Simulation summary

compound, space group, theory, remark, magnetic moment [μB/atom]
CsPr2LuI2O12, R-3, r²SCAN0, 4f moments left out, 0.00
Ge2OsTe2, P21/c, r²SCAN+rVV10, -, 0.00
Ge7Li17Mg5Pd7Te4, "R3m, No. 160", r²SCAN+rVV10, -, 0.00
Cu3O6Ru, "R-3, No. 148", r²SCAN, -, 0.10
boron monoarsenide (BAs), "P42/mnm, No. 136", r²SCAN, -, 0.00
CsInSb4, "I-4m2, No. 119", r²SCAN, -, 0.00
Cu3KP2Rb2, "R-3m, No. 166", r²SCAN+rVV10, -, 0.00
Nb5Be2Si, I4/mcm, GGA-PBEsol, -, 0.00